Computed values

Task: estimate the GGA-PBEsol result for the (010) surface of LaLuY2O6 (space group Cm) (5.5 Å film).
Answer: γ$_{surf}$ 1.46 J/m²

Task: estimate the GGA-PBEsol result for LaRhGe3 (space group I4mm).
Answer: mean atomic volume 19.4 Å³ per atom

Task: estimate the LDA result for a neutral Te-site vacancy (V$_{Te}$) in InGaSeTe (space group R3m, #160) (biaxially strained by +1% in the (0001) plane (ordered-cell indices), supercell of 28 atoms, chemical potentials of the pure elements) (remark: doubtful: it includes the strain energy of another functional's geometry).
Answer: defect formation enthalpy ΔH$_f$ 1.38 eV

Task: estimate the GGA-PBE result for a neutral Zn-site vacancy (V$_{Zn}$) in Mg$_2$Cu$_3$Zn (space group R$\bar{3}$m, #166) (periodic cell with 24 atoms).
Answer: mean radial shift ⟨Δr⟩ of the defect's first neighbours (negative if inward) -0.066 Å and largest host-atom relaxation distance 0.066 Å

Task: estimate the PW91 result for the (110) surface plane of gray tin (Sn) (hydrogen-terminated film, 11.6 Å thick).
Answer: E$_{surf}$ with the bulk solid and H$_2$ molecules as reference states 0.383 J/m²

Task: estimate the r2SCAN+D3(BJ) result for neutral Sn on the Si site (Sn$_{Si}$) in ordered Sn$_{0.25}$Si$_{0.75}$C (space group P$\bar{4}$3m, #215) (64-atom supercell, referenced to the pure elements).
Answer: defect formation enthalpy ΔH$_f$ 2.37 eV

Task: estimate the LDA result for Mg2Cd4ZnHgTe8 (space group Imm2) (remark: doubtful: it includes the strain energy of another functional's geometry).
Answer: formation energy -0.42 eV atom⁻¹

Q: What does PET-OMat-S (machine-learned potential) give for V$_2$W$_3$ (space group C2/m, #12)?
A: The frequency of the lowest Γ-point optical mode (negative values denote imaginary frequencies) is 131.5 cm^-1.

Task: estimate the GGA-PBEsol result for a neutral Cd-site vacancy (V$_{Cd}$) (4-fold site) in Cd$_2$PI (space group P3m1, #156) (periodic cell with 36 atoms) (remark: doubtful: the moment doesn't fit the electron count, so bands are partly filled on this k-mesh).
Answer: total spin magnetic moment of the cell 0.999 μB and maximum site-projected spin moment 0.365 μB

Q: What does HSE06@PBE give for normal spinel Mg$_2$SnO$_4$?
A: The computed VBM–CBM gap is 3.53 eV.

Task: estimate the PBE+D3(BJ) result for the (100) surface of BaCdSbF (space group P4/nmm) (7.0 Å film) (remark: doubtful: it includes the strain energy of another functional's geometry).
Answer: γ$_{surf}$ 0.78 J/m²

Q: What does GLLB-SC give for Zn$_4$Se$_2$STe (space group Pmm2, #25) (remark: doubtful)?
A: The directionally averaged hole effective mass (harmonic mean) is 0.466 mₑ.

Q: What does HSE06@PBE give for a sheet of Sb2S3 (space group C2/m) (2 layers)?
A: The electron affinity is 4.58 eV.

Task: estimate the optB88-vdW result for a neutral Sn-site vacancy (V$_{Sn}$) in TiSn$_2$Se$_6$ (space group R$\bar{3}$, #148) (36-atom supercell, referenced to the pure elements) (remark: doubtful: it includes the strain energy of another functional's geometry).
Answer: defect formation enthalpy ΔH$_f$ 2.44 eV

Q: What does GGA-PBEsol give for TiMo$_2$NiGe$_8$ (space group Pm, #6)?
A: The density of states within about 0.4 eV of the Fermi energy is 0.351 states/eV per atom.

Task: estimate the PET-OMat-S (machine-learned potential) result for TiTaGe2 (space group Amm2) (remark: doubtful; without LO-TO splitting).
Answer: highest optical phonon frequency at Γ 309 cm^-1

Q: What does HSE03 give for a (110) thin film of TiO$_2$ (approx. thickness 10 Å, Se instead of the outermost O)?
A: The computed VBM–CBM gap is 0.00 eV.

Q: What does LDA give for Cd$_2$ZnCuGe$_2$O$_8$ (space group Pm, #6) (remark: doubtful: it includes the strain energy of another functional's geometry)?
A: The energy of mixing ΔE$_{mix}$ (reference states: CdZnGeO$_4$ and CdCuGeO$_4$, both in space group Pmc21) is 4.663 meV/atom.

Q: What does AM05 give for the (001) surface of C54 TiSi2 (space group Fddd) (10.6 Å film)?
A: The E$_{vac}$ − E$_F$ is 3.46 eV.
In experiments on TiSi2 (Fddd), the work function is 4 eV (approximate mid-value of reported values).

Q: What does PW91 give for a freestanding sheet of HfSeS (space group Cm, #8) (1L)?
A: The computed VBM–CBM gap is 1.05 eV.

Q: What does r²SCAN give for W$_5$Mo$_2$ (space group Fmmm, #69)?
A: The density of states within about 0.2 eV of the Fermi energy is 0.469 states/eV per atom.

Task: estimate the r²SCAN result for the (110) surface of MoRuSi (space group F-43m) (10.2 Å film).
Answer: density of states within about 0.2 eV of the Fermi energy 0.553 states/eV per atom

Q: What does GGA-PBE give for neutral Sb on the In site (Sb$_{In}$) in InSb (32-atom supercell, Sb-rich conditions)?
A: The defect formation enthalpy ΔH$_f$ is 0.99 eV.

Task: estimate the r2SCAN+rVV10 result for Ta$_2$Ti$_2$P$_3$N (space group I4/mmm, #139).
Answer: density of states within about 0.4 eV of the Fermi energy 0.661 states/eV per atom

Task: estimate the HSEsol result for B at the Sn position (B$_{Sn}$) in zinc-blende SnC (B doping level: 12.5%).
Answer: computed largest E$_g$ near the Fermi energy 1.180 eV and computed HOMO-LUMO gap 0.000 eV

Q: What does HSE06@PBE give for a (11$\bar{2}$0)-oriented ordered In$_{0.5}$Ga$_{0.5}$P surface (space group P3m1, #156) (8.0 Å thick film)?
A: The ionization potential is 5.82 eV.

Task: estimate the LDA+SOC result for a freestanding sheet of ordered GeSe$_{0.5}$S$_{0.5}$ (remark: doubtful: it includes the strain energy of another functional's geometry).
Answer: enthalpy of mixing from the two-dimensional end members GeSe and GeS of the same structure type 5.428 meV/atom

Task: estimate the r²SCAN result for neutral interstitial N (N$_{i}$) in ordered Hf$_{0.2}$Zr$_{0.8}$N (space group I4/m, #87) (periodic cell with 30 atoms).
Answer: density of states within about 0.4 eV of the Fermi energy 0.268 states/eV per atom

Task: estimate the GGA-PBE result for neutral Ge on the Zn site (Ge$_{Zn}$) in ZnGeN$_2$ (space group R3m, #160) (periodic cell with 28 atoms) (remark: doubtful).
Answer: total spin magnetic moment of the cell 0.141 μB and maximum site-projected spin moment 0.008 μB

Q: What does GGA-PBEsol give for a (11$\bar{2}$0)-oriented CdBe$_4$S$_3$Se$_2$ surface (space group R3m, #160) (3.6 Å thick film)?
A: The ionization potential is 6.46 eV.

Task: estimate the GGA-PBEsol result for ZrTi$_2$Si$_3$O$_{12}$ (space group P1, #1).
Answer: density ρ 2.621 g cm⁻³, avg. NN distance r$_{NN}$ 1.682 Å, lattice parameter along the a axis 5.417 Å, cell parameter along the b axis 5.855 Å, lattice parameter c 9.267 Å and average distance from Ti to its 4 nearest neighbors 1.805 Å

Task: estimate the TPSS result for a neutral Li interstitial in GaAlNAs (space group P3m1) (32-atom cell, from the pure elements) (remark: doubtful: it includes the strain energy of another functional's geometry).
Answer: defect formation enthalpy ΔH$_f$ -0.07 eV